Simulation summary

MoO(NH)(OH)Cl2* dissociation to MoO(OH)Cl2* + NH* on β-Mo2N(001) (Mo/N termination) / optB88-vdW//rev-vdW-DF2 (remark: the same calculation in rev-vdW-DF2 missed its lab check; a lower path, on which other bonds change too, may exist; a much lower path may exist) / forward activation barrier from the adsorbed reactant: 1.44 eV
CHCCHCCH* → CHCCH* + CHC* on Mo(110) / RPBE//rev-vdW-DF2 (remark: the barrier may be too low, as DFT didn't follow the whole path) / forward activation barrier from the adsorbed reactant: 1.16 eV
reaction SiH4* → SiH3* + H* on Ni/Si-terminated NiSi(111) precovered with 1.9 acac per nm², 1.54 nm² cell, acac: acetylacetonate / rev-vdW-DF2 (remark: this method missed its lab check on clean surfaces' barriers) / forward activation barrier from the adsorbed reactant: 0.23 eV / Ea,rev (from separately adsorbed products): 1.25 eV / transition-state energy relative to the gas-phase reactant: -0.08 eV
SiBr3I* → SiBr2I* + Br* on C49 TiSi2(021) (Si-terminated, a < c < b setting) / r2SCAN+rVV10//rev-vdW-DF2 (remark: the same calculation in rev-vdW-DF2 missed its lab check) / forward activation barrier from the adsorbed reactant: 0.30 eV / transition-state energy relative to the gas-phase reactant: -0.18 eV
fragmentation of adsorbed CHCC into CH and C2 adspecies on Si-terminated NiSi2(111) / rev-vdW-DF2 (remark: this method missed its lab check; the surface itself rearranges; a much lower path may exist) / forward activation barrier from the adsorbed reactant: 1.95 eV
reaction Ir(EtCp)(cod)* → Ir(cod)* + (EtCp)* on Ir(111) precovered with 1.2 (EtCp) per nm², 1.61 nm² cell, cod: 1,5-cyclooctadiene / r2SCAN+rVV10//rev-vdW-DF2 (remark: the same calculation in rev-vdW-DF2 missed its lab check on clean surfaces' barriers; the barrier may be too high, as the path starts above the reactants' lowest state; the saddle is mainly another motion than the bond's breaking) / forward activation barrier from the adsorbed reactant: 1.32 eV
dissociation of adsorbed Al(C2H5)3 into adsorbed Al(C2H5)2 and C2H5 on Cl-precovered, Al-terminated θ-CuAl2(001) (8.2 Cl/nm²), cell cross-section 1.46 nm^2 / RPBE//rev-vdW-DF2 (remark: the surface itself rearranges; the reactant is unbound in this method, so this means little) / forward activation barrier from the adsorbed reactant: 0.99 eV
the reaction CH3* → CH2* + H* on Rh(211) / r2SCAN+rVV10//rev-vdW-DF2 (remark: the same calculation in rev-vdW-DF2 missed its lab check; the slab's lower magnetic state isn't used) / forward activation barrier from the adsorbed reactant: 0.41 eV
the reaction Al(N(CH3)2)F* → Al(N(CH3)2)* + F* on Al/Rh-terminated RhAl(110) / rev-vdW-DF2 (remark: this method missed its lab check) / forward activation barrier from the adsorbed reactant: 1.12 eV
elementary step CH3CH2CHC* + * → CH3CHCHC* + H* on tetragonal WSi2(112) with Si termination / rev-vdW-DF2 (remark: this method missed its lab check) / forward activation barrier from the adsorbed reactant: 0.52 eV
SiFI* → SiF* + I* on the Si-terminated Mo3Si(110) surface / optB88-vdW//rev-vdW-DF2 (remark: the same calculation in rev-vdW-DF2 missed its lab check) / forward activation barrier from the adsorbed reactant: 0.20 eV
SiClI* → SiI* + Cl* on the Si-terminated TaSi2(10-12) surface / r2SCAN+rVV10//rev-vdW-DF2 (remark: the same calculation in rev-vdW-DF2 missed its lab check) / forward activation barrier from the adsorbed reactant: 0.44 eV
reaction Ru(dmpd)2* → Ru(dmpd)* + dmpd* on Ru(0001), dmpd: 2,4-dimethylpentadienyl / optB88-vdW//rev-vdW-DF2 (remark: the same calculation in rev-vdW-DF2 missed its lab check; the saddle is mainly another motion than the bond's breaking; further bonds break past the saddle) / forward activation barrier from the adsorbed reactant: 0.97 eV / transition-state energy relative to the gas-phase reactant: -0.14 eV
the reaction CH3CH2CH2CH2* → CH3CH2CH2CH* + H* on Ni(111) / RPBE//rev-vdW-DF2 / forward activation barrier from the adsorbed reactant: 0.43 eV
cyclo[C(CCH)CHCHCHCH]* + * → cyclo[C(CCH)CCHCHCH]* + H* on CoAl(110) (Al/Co-terminated) / optB88-vdW//rev-vdW-DF2 (remark: the same calculation in rev-vdW-DF2 missed its lab check) / forward activation barrier from the adsorbed reactant: 0.63 eV
the reaction SiFI* → SiF* + I* on Si-terminated MnP-type RhSi(011) (axes b < a < c) / rev-vdW-DF2 (remark: this method missed its lab check) / forward activation barrier from the adsorbed reactant: 0.38 eV
reaction AlBrI2(a) → AlBrI(a) + I(a) on Al-terminated γ-TiAl(110) / optB88-vdW//rev-vdW-DF2 (remark: the same calculation in rev-vdW-DF2 missed its lab check; the saddle is mainly another motion than the bond's breaking) / forward activation barrier from the adsorbed reactant: 0.03 eV / transition-state energy relative to the gas-phase reactant: -2.20 eV
on Co(0001), the step BH2OC(CH3)(CHC(CH3)(O))(a) → acac(a) + BH2(a), acac: acetylacetonate / RPBE//rev-vdW-DF2 (remark: the reactant is unbound in this method, so this means little) / forward activation barrier from the adsorbed reactant: 0.76 eV
Ti(NH)Cl3* → TiNCl3* + H* on N/Ti-terminated TiN(100) / r2SCAN+rVV10//rev-vdW-DF2 (remark: the same calculation in rev-vdW-DF2 missed its lab check) / forward activation barrier from the adsorbed reactant: 1.57 eV
loss of a C atom from CH3C* to the Si-terminated CoSi2(111) surface, leaving CH3* + C* / optB88-vdW//rev-vdW-DF2 (remark: the same calculation in rev-vdW-DF2 missed its lab check; the surface itself rearranges) / forward activation barrier from the adsorbed reactant: 2.04 eV
the reaction CHNH* → HCN* + H* on Al-terminated RuAl(100) / rev-vdW-DF2 (remark: this method missed its lab check; a much lower path may exist) / forward activation barrier from the adsorbed reactant: 1.76 eV
the reaction CNH* → CN* + H* on Al/Ir-terminated IrAl(110) / optB88-vdW//rev-vdW-DF2 (remark: the same calculation in rev-vdW-DF2 missed its lab check) / forward activation barrier from the adsorbed reactant: 0.98 eV
bond cleavage in Ta(NH2)Cl2* yielding Ta(NH)Cl2* + H* on ε-TaN(10-11) terminated by N atoms / rev-vdW-DF2 (remark: this method missed its lab check) / forward activation barrier from the adsorbed reactant: 0.94 eV
surface reaction CH3CN_ads → CH2CN_ads + H_ads on CoSi(100), Co/Si termination / optB88-vdW//rev-vdW-DF2 (remark: the same calculation in rev-vdW-DF2 missed its lab check) / forward activation barrier from the adsorbed reactant: 1.09 eV / transition-state energy relative to the gas-phase reactant: -0.17 eV